formula & space group & system & expt. & method & remark & result \\
\hline
a-SrTiO₃ & - & reaction Sr-O + H2 → Sr-H + H-O of one molecule with one Sr-O bond, at one 2.54 Å bond picked for a low transition state, with the attacked Sr bonded to 7 O, and the leaving O to 1 Ti and 3 Sr at angles of 100°, 104° and 146° to the bond, in the product & - & r2SCAN+rVV10 & a learned potential made the glass; other bonds change too; reducing the cations instead may be far more favourable; the attacked bond doesn't fully break & internuclear distance r between the attacked strontium and the leaving oxygen 2.71 Å; distance of the molecule's attacking hydrogen atom from the attacked strontium atom 2.61 Å; interatomic distance between the reacting molecule's attacking H and the migrating H 1.28 Å; leaving O–transferred H separation 1.05 Å \\
otherwise clean InN(101̄0) surface & - & reaction GaCl2* → GaCl* + Cl* (decomposition of an adsorbed fragment; the group's Cl moves to a surface In atom that is three or more bonds from its site, and its Ga atom bonds to a surface N atom that is two bonds from its site) at two bonded surface atoms (In-H and N-GaCl2), 1.61 nm² surface cell & - & r2SCAN+rVV10 & the surface rearranged as it relaxed & TS distance between the Cl and In atoms that become bonded 4.16 Å; TS distance between the Ga and N atoms that become bonded 2.72 Å; TS bond length of the Ga–Cl bond that is cleaved 3.33 Å; lower bound on the imaginary frequency of the transition state 55 cm-1 \\
a Ga vacancy with added 3 H near the interface of Al2SiO5 on GaN(0001) & - & 3.5 Å into the GaN from interface 1, the Ga face, (0001), of GaN against Al2SiO5 & - & r²SCAN & one site in one model; the defect moves or rebonds away from this site; includes a wider rearrangement of the stack; an unsure charge correction; its depth differs with its charge; not checked against measurements & binding energy (positive if bound) relative to 3 separate atoms of interstitial H 5.1 Å into the GaN (Fermi level at the VBM of GaN) 4.70 eV \\
bare (110)-oriented Mo & - & band of the in-plane vibration of H bonded to three Mo (mixed with the up-and-down vibration of H bonded to three Mo; 2 modes per cell) at the reacting site after the step NH2* → NH* + H* (earlier: NH2 is adsorbed alone), cell area 1.1 nm² & - & GGA-PBEsol & not checked against measurements; the product may have lower forms & infrared intensity per cell for polarization perpendicular to the surface 0.2 km/mol \\
a-SiC:H with 42 at.% H (modeled as Si₄₀C₄₄H₆₀) & - & reaction Si-CH3 + H2S → Si-SH + CH4 of one molecule with one Si-CH3 bond, at a representative 1.89 Å Si–C bond, with the attacked Si coordinated by 4 C, and the leaving C by 3 H and 1 Si at 111°, 111° and 112° to that bond & - & r2SCAN on r2SCAN+rVV10 geometries & the same calculation in r2SCAN+rVV10 missed its lab check on reaction energies; the glass is a bond-switching model & reaction energy ΔE (from the isolated molecule and bare glass, byproduct released as gas, negative if favorable) -0.84 eV \\
ScF₃(100) slab at its fivefold-coordinated site & - & reaction Sc* + en(g) → Sc(en)* (en = ethylenediamine) at a top Sc atom (originally bonded to 5 F), 1.62 nm² surface cell & - & rev-vdW-DF2//r2SCAN+rVV10 & not checked against measurements; includes a rearrangement of the surface & reaction energy of ligand uptake -2.26 eV \\
bare InP(110) & - & surface In atom (bonded to 3 P, and to Cl of the adsorbate; 0.3 Å below the adsorbate-free surface's top heavy atom) beside reacted SiCl4 (split into Cl3Si (on P) and Cl (on In)), coverage 0.68 per nm² & - & PBEsol ΔSCF on r2SCAN+rVV10 geometries & its lab check passed, but had no case like this; its calibration, in a metal, may not carry over; other products may be lower & EB(In 3d5/2) (adsorbate-free surface E_vac = 0, calibrated to one experimental line) 449.19 eV \\
amorphous ternary oxide containing gallium and zinc in a mole ratio of 1 to 1 & - & Zn atom (with a share of the trapped electrons; neighbours O at 1.95, 2.07 and 2.10 Å; nearest metal Ga at 2.43 Å; 1.54 Å from the defect) at an O vacancy (charge 0; the missing O was bonded to 1 Ga and 2 Zn; nearest metals Ga at 1.4 Å, Zn at 1.5 Å, Zn at 1.8 Å, Ga at 3.3 Å and Ga at 3.4 Å) & - & r²SCAN & a learned potential made the glass & gain ΔNs in sphere-integrated s-state occupation, referenced to the same atom in the defect-free system 0.07 \\
substitutional B on an Si site at the coincidence interface between tetragonal MoSi₂(110) and N-terminated hexagonal wurtzite AlN(0001̄) & - & areal solute density 1/0.71 nm⁻², commensurate 4:9 surface cells, θ = 0.1°, ε(AlN) = -2.8%, -3.1% & - & r²SCAN & this method missed its lab check; an idealized interface, with no sites tried inside the AlN; the fracture surfaces are metastable; the conductor would break within itself first & Rice-Wang change in work of separation per solute atom, solute on the MoSi₂ fracture surface (negative if embrittling) -0.78 eV; segregation-induced change in W_sep per unit area (solute staying on the MoSi₂ fracture surface) -0.18 J m-2 \\
Co & #225 & (111)-oriented surface, non-reconstructed & Co (fcc, Fm-3m): work function 5 eV & LDA on rescaled PBEsol geometries & not checked against measurements & work function Φ 5.44 eV \\
titanium boride TiB₂ & #191 & osmium interstitial migration & - & optB86b-vdW on r2SCAN geometries & not checked against measurements & in-plane migration barrier, (001) plane 1.04 eV; activation energy for migration in three dimensions 2.13 eV; relative energy of the true interstitial configuration, referenced to the most stable configuration with the atom on a host site 0.64 eV; interstitial migration energy Em along a path that never takes a substitutional site 0.40 eV \\
(101) surface of α-cristobalite SiO₂ with 4.9 Q³ silanols/nm² & - & band of the O-H stretch of weakly hydrogen-bonded OH bonded to Si (one mode per cell) at the reacting site before the step O-HfCl3* + iPrOH → O-HfCl2(OiPr)* + HCl (earlier: HfCl4 binds at O-H and loses Cl as HCl), cell area 1.6 nm² & - & rev-vdW-DF2 & not checked against measurements & infrared intensity per cell for polarization perpendicular to the surface 1.9 km/mol \\
the reaction tmeda* → CH3N(CH2)CH2CH2N(CH3)CH3* + H* on Co/Si-terminated CoSi2(110) & - & tmeda: tetramethylethylenediamine & - & harmonic transition-state theory on RPBE//rev-vdW-DF2 & the reactant is unbound in this method, so this means little & base-10 logarithm of the forward reaction rate constant in s⁻¹ at 200 °C 5.5; base-10 logarithm of the forward reaction rate constant in s⁻¹ at 300 °C 7.0; base-10 logarithm of the forward reaction rate constant in s⁻¹ at 400 °C 8.0 \\
hydroxyl-covered β-Ga₂O₃(010) slab with 5.8 terminal and 5.8 bridging OH per nm² of surface & - & O atom (in C2H6GaO3; bonded to O and C) of the adsorbed product of the step O-GaMe2* + O3 → O-GaMe(OOOMe)* (earlier: GaMe3 binds at O-H and loses Me as CH4), coverage 0.73 × 10¹⁴ cm⁻² & - & r2SCAN ΔSCF on r2SCAN+rVV10 geometries & not checked against measurements; the product may have lower forms & oxygen 1s binding energy shift excluding final-state relaxation (measured from O bonded to one neighbouring O in O₃ vapour) -0.98 eV \\
InGaZnO₄ (amorphous, surface OH: 6.9 nm⁻²) & - & band of the rock of SiH3 bonded to O (2 modes per cell) at the reacting site before the step O-H* + O-SiH3* → (O)2SiH2* + H2 (earlier: SiH3(NiPr2) binds at O-H and loses NiPr2 as HNiPr2), cell area 1.2 nm² & - & rev-vdW-DF2 & not checked against measurements; one small patch, and a learned potential made the glass & infrared intensity per cell for polarization perpendicular to the surface 25 km/mol \\
In-Ga-Zn oxide (amorphous, 1:3:2 metal atomic ratio) & - & Zn atom (bonded to 5 O; 2.84 Å from the defect) at interstitial H (charge -1; as a hydroxyl; nearest metals Ga at 2.4 Å, Zn at 2.5 Å, In at 2.6 Å, Zn at 2.8 Å and Zn at 2.8 Å) & - & r²SCAN & such values missed their lab check; a learned potential made the glass; metals trap two of the electrons, and in HSE06 such forms are almost never as stable as charge +1 & C_Q (e²qQ/h) of ⁶⁷Zn -20.5 MHz; EFG asymmetry parameter η 0.66 \\